Task: estimate the r2SCAN+rVV10 result for a random alloy of Sc2Te0.75S2.25 (Fddd).
Answer: mean nearest-neighbor Sc–Te bond distance 2.87 Å and mean nearest-neighbor Sc–S bond distance 2.60 Å

Task: estimate the r2SCAN+rVV10 result for a random alloy of Cu0.1Ag0.9GaTe2 (I-42d).
Answer: mean nearest-neighbor Cu–Te bond distance 2.59 Å and mean nearest-neighbor Ag–Te bond distance 2.76 Å

Q: What does r2SCAN meta-GGA give for a random alloy of Sc2S0.35Se2.65 (Fddd)?
A: The mean nearest-neighbor Sc–S bond distance is 2.61 Å and the mean nearest-neighbor Sc–Se bond distance is 2.70 Å.

Q: What does r2SCAN meta-GGA give for a random alloy of (BaxSr1−x)2CuO3 (x = 0.75) (Immm)?
A: The mean nearest-neighbor Ba–O bond distance is 2.74 Å and the mean nearest-neighbor Sr–O bond distance is 2.65 Å.

Task: estimate the r2SCAN meta-GGA result for a random alloy of HfxV1−xN (x = 0.75) (Fm-3m).
Answer: mean nearest-neighbor Hf–N bond distance 2.24 Å and mean nearest-neighbor V–N bond distance 2.23 Å

Task: estimate the r2SCAN meta-GGA result for a random alloy of GaxMo1−xAs (x = 0.733) (F-43m).
Answer: mean nearest-neighbor Ga–As bond distance 2.46 Å and mean nearest-neighbor Mo–As bond distance 2.50 Å

Task: estimate the r2SCAN meta-GGA result for a random alloy of CuRh2S3Se (Fd-3m).
Answer: mean nearest-neighbor Cu–S bond distance 2.28 Å, mean nearest-neighbor Cu–Se bond distance 2.39 Å, mean nearest-neighbor Rh–S bond distance 2.38 Å and mean nearest-neighbor Rh–Se bond distance 2.47 Å

Q: What does r2SCAN+rVV10 give for a random alloy of MgTe0.938O0.062 (P63mc)?
A: The mean nearest-neighbor Mg–Te bond distance is 2.79 Å and the mean nearest-neighbor Mg–O bond distance is 2.10 Å.

Q: What does r2SCAN+U give for a random alloy of YVxMn1−xO3 (x = 0.25) (Pnma)?
A: The mean nearest-neighbor V–O bond distance is 2.02 Å and the mean nearest-neighbor Mn–O bond distance is 2.03 Å.

Task: estimate the r2SCAN meta-GGA result for a random alloy of Cd0.233Sr0.767CN2 (R-3m).
Answer: mean nearest-neighbor Cd–N bond distance 2.42 Å and mean nearest-neighbor Sr–N bond distance 2.61 Å

Q: What does r2SCAN+U give for a random alloy of CaxSr1−xV4O9 (x = 0.25) (P4/n)?
A: The mean nearest-neighbor Ca–O bond distance is 2.48 Å and the mean nearest-neighbor Sr–O bond distance is 2.56 Å.

Q: What does r2SCAN meta-GGA give for a random alloy of ZnxNi1−xO (x = 0.75) (P63mc)?
A: The mean nearest-neighbor Zn–O bond distance is 1.97 Å and the mean nearest-neighbor Ni–O bond distance is 1.97 Å.

Task: estimate the r2SCAN+rVV10 result for a random alloy of Pt(Te1−xSx)2 (x = 0.26) (P-3m1).
Answer: mean nearest-neighbor Pt–Te bond distance 2.68 Å and mean nearest-neighbor Pt–S bond distance 2.47 Å

Task: estimate the r2SCAN meta-GGA result for a random alloy of CrxTi1−xN (x = 0.5) (Fm-3m).
Answer: mean nearest-neighbor Cr–N bond distance 2.09 Å and mean nearest-neighbor Ti–N bond distance 2.11 Å

Task: estimate the r2SCAN+U result for a random alloy of CaVxMn1−xO3 (x = 0.75) (Pnma).
Answer: mean nearest-neighbor V–O bond distance 1.92 Å and mean nearest-neighbor Mn–O bond distance 1.97 Å

Task: estimate the r2SCAN+U result for a random alloy of Ta2V0.25Cr0.75O6 (P42/mnm).
Answer: mean nearest-neighbor V–O bond distance 2.13 Å and mean nearest-neighbor Cr–O bond distance 2.13 Å